First-principles data

* CuPO₄ (C2/c, no. 15): r2SCAN+rVV10 density 3.67 g/cm³, energy above competing phases 84 meV/atom, cohesive energy 4.77 eV/atom
* Ba₂Ta₅O₉ (P4/mmm, no. 123): r2SCAN meta-GGA density 10.35 g/cm³, energy above competing phases 15 meV/atom, cohesive energy 7.17 eV/atom, states at Fermi level 0.13 per eV per atom